LiTl (Pm-3m), r2SCAN structure by PBEsol -> ρ₀λ product (constant mean free path approximation) 8.58 ×10⁻¹⁶ Ω m²
zinc blende Ge0.5Si0.5 (F-43m), Sb_{Ge}, modeled as ordered, q = +1 defects at 1E20/cm³, no phonon scattering by electrons or holes by PBEsol (partly with r2SCAN force constants) + T-matrix and Boltzmann transport (remark: the same calculation in r2SCAN missed its lab check on dopants that give free carriers; the real, disordered material conducts heat much less well) -> mean rate of pure mass-difference scattering of phonons by defects at 0.5 THz 0.0057 ns⁻¹, mean rate of pure mass-difference scattering of phonons by defects at 1 THz 0.11 ns⁻¹, mean rate of pure mass-difference scattering of phonons by defects at 1.5 THz 0.87 ns⁻¹, mean rate of pure mass-difference scattering of phonons by defects at 2 THz 8.7 ns⁻¹, mean rate of pure mass-difference scattering of phonons by defects at 3 THz 22 ns⁻¹, mean rate of pure mass-difference scattering of phonons by defects at 4 THz 17 ns⁻¹
Hf(NMe2)4 adsorbed on bare β-Si3N4(0001), coverage 0.67 per nm², intact by HSE06-D3//r2SCAN+rVV10 (remark: not checked against measurements; partly dissociated, with a bond stretched by over 18%; the surface is metastable, as it has a lower form) -> adsorbate binding energy Eb (more negative = stronger binding) -9.08 eV
CH3NC(CH3)NCH* → CH3NC(CH3)NC* + H* on Ru(0001) by rev-vdW-DF2 (remark: this method missed its lab check) -> forward activation barrier from the adsorbed reactant 0.59 eV